orthorhombic YPt₂Ge (0 0 1) (space group Pnma, orthorhombic), 8.3-Å-thick slab | r2SCAN (remark: doubtful) | average DOS within approximately ±0.2 eV of the Fermi level: 0.375 states/eV per atom
orthorhombic Na₂LiBa₃SbBi₂ (space group Amm2, orthorhombic) | PBEsol | m_e*: 0.27 m_e
WAl5 (space group C2/c), Mo substituting for W, 1 in 6 | HSE06 (remark: doubtful: it includes the strain energy of another functional's geometry) | substitution energy E_sub: -0.57 eV
monoclinic ZrSnO₄ (0 1 0) (space group C2/c, monoclinic), 10.6-Å-thick slab | r2SCAN | ionization energy: 8.08 eV